Simulation summary

InAs [F-43m, cubic], uniaxial tension along [111] superimposed on a constant hydrostatic tensile stress of 2 GPa, other stress components relaxed, stress and strain relative to the hydrostatic state by r2SCAN → H(ε = 1%) − H(ε = 0) in tension 0.8 meV/atom, H(ε = 2.5%) − H(ε = 0) in tension 5.0 meV/atom, H(ε = 5%) − H(ε = 0) in tension 19.2 meV/atom, H(ε = 7.5%) − H(ε = 0) in tension 41.8 meV/atom, H(ε = 10%) − H(ε = 0) in tension 71.0 meV/atom, H(ε = 12.5%) − H(ε = 0) in tension 104.9 meV/atom
Rh [Fm-3m, cubic], constant hydrostatic P = 4 GPa, tension ∥ [111], other σij relaxed, σ and ε referenced to the state under P alone by r2SCAN (remark: run without spin, though a magnetic state lies lower at the highest stress; past the first instability in r2SCAN) → H(ε = 25%) − H(ε = 0) in tension 659.7 meV/atom, H(ε = 27.5%) − H(ε = 0) in tension 742.7 meV/atom
GaSb [F-43m], under a constant hydrostatic pressure of 4 GPa, in tension along [100], other stresses relaxed, stress and strain counted from the hydrostatic state by r2SCAN → H(ε = 1%) − H(ε = 0) in tension 0.6 meV/atom, H(ε = 2.5%) − H(ε = 0) in tension 3.7 meV/atom, H(ε = 5%) − H(ε = 0) in tension 14.8 meV/atom, H(ε = 7.5%) − H(ε = 0) in tension 33.7 meV/atom, H(ε = 10%) − H(ε = 0) in tension 60.2 meV/atom, H(ε = 12.5%) − H(ε = 0) in tension 94.1 meV/atom